Simulation summary

Compound	Space group	System	Theory	Remark	Result
4H-CSi	-	complex of Ga at the Si position and vanadium at the Si position	r²SCAN	-	acceptor level (0/-1) above E_v 1.47 eV; double acceptor level (-1/-2) above E_v 2.37 eV
GaO₄Sb	Cmmm, orthorhombic	(010) facet, outermost layer O, subsurface GaSbO₂	r²SCAN	-	E_surf 0.6 J/m^2
C₁₆H₂₀Mo₆N₆O₂₂Zn	P1̄, triclinic	-	HSE06	-	theoretical band gap of the monolayer 3.80 eV
AgF₁₁Pd₂	Ibam, orthorhombic	-	r2SCAN+rVV10	-	energy per unit area required to peel a layer from the bulk 11.9 meV Å⁻²; E_exf per atom 35 meV atom⁻¹; single-layer ionization energy (IE) 9.68 eV; χ (monolayer) 9.26 eV
BBiNi₂O₁₀P₂	P2₁/m, monoclinic	neutral V_B, B-rich	r2SCAN+U	-	change in net magnetisation 3 μB
FePS	P2₁/c, monoclinic	Cl_S	r2SCAN with HSE06 band edges	-	donor level (+1/0) above E_v 0.74 eV; donor level (+1/0) below E_c 0.46 eV
NiP2Se6	C2	-	r2SCAN+rVV10	-	energy per unit area required to peel a layer from the bulk 17.8 meV Å⁻²; E_exf per atom 63 meV atom⁻¹; single-layer ionization energy (IE) 5.84 eV; χ (monolayer) 5.30 eV
h-BaO₃Ti	-	V_Ti, Wyckoff position 4f (1/3, 2/3, 0.65)	HSE06	further charges may be stable; The perfect crystal gains by a distortion that a defect or a carrier set off in another calculation, so it is probably unstable at 0 K, and these numbers are for the undistorted form	double donor level (+2/+1) above E_v 0.49 eV; double donor level (+2/+1) below E_c 2.82 eV; donor level (+1/0) above E_v 0.63 eV; donor level (+1/0) below E_c 2.69 eV; transition level (0/-4) above E_v 1.08 eV; transition level (0/-4) below E_c 2.24 eV
spinel MgSe₄Y₂	-	neutral V_Y, Y-rich	r2SCAN+rVV10	-	unrelaxed formation energy E_f 9.56 eV; change in net magnetisation 1 μB
molybdenite (MoS₂)	P6₃/mmc, hexagonal	Fe_Mo, under the most favorable growth conditions for the defect	r2SCAN+rVV10 with HSE06 band edges	-	midgap formation energy 2.29 eV
silver niobium sulfide (Ag$_{3}$NbS$_{4}$)	P-43m, cubic	Ho incorporated on the Ag sublattice	r2SCAN+rVV10 with HSE06 band edges	-	unpaired electron count excluding 4f shells at charge +2 0.00; unpaired electron count excluding 4f shells at charge +1 1; unpaired electron count excluding 4f shells at charge 0 2
AgSe₄Te₂	P1̄, triclinic	(010) facet, outermost layer a half-occupied layer of Te, subsurface Se	r2SCAN+rVV10	-	E_surf 0.3 J/m^2
C₄H₆DyFO₆	C2/m, monoclinic	(001) facet, outermost layer 2 H, subsurface O and 2 O	r2SCAN+rVV10	-	change in distance of the outermost H atoms from the slab midplane on relaxation -0.23 Å
CuO₉PPb₂S	P2₁/m, monoclinic	-	r²SCAN	-	energy above the convex hull 29 meV atom⁻¹; crystal binding energy relative to isolated atoms 4.57 eV/atom; ρ_calc 6.19 g/cm³; formation enthalpy with spin-orbit coupling -1.556 eV/atom
AsB₂P	P4̄m2, tetragonal	P_As, under the most favorable growth conditions for the defect	r2SCAN with HSE06 band edges	-	formation energy (charge 0, Fermi level at VBM) -0.08 eV
wurtz-stannite Ag₂CdS₄Si	-	Sr_Ag, under the most favorable growth conditions for the defect	r2SCAN with HSE06 band edges	further charges may be stable	formation energy (charge +1, Fermi level at VBM) 0.35 eV